DFT results

Compound & System & Method & Remark & Shortest I–Si bond length between adsorbate and surface [angstrom] & Shortest I–Ni bond length between adsorbate and surface [angstrom] \\
\hline
additional I adatom on Ni/Si-terminated NiSi(111) already covered with 6.0 I per nm² & 1.16 nm² surface supercell & rev-vdW-DF2 & the surface itself rearranges; the layer rearranges into a higher form than its reference, and a lower one may exist & 2.61 & 2.68 \\